{"compound": "As1 Bi1 Ga3 P1", "space_group": "Imm2", "method": "r2SCAN", "remark": "without LO-TO splitting", "top zone-centre optical mode [cm⁻¹]": 328}